Computed values

HISS run on trigonal SrRh2S6 in P-31m finished: calculated band gap = 0.00 eV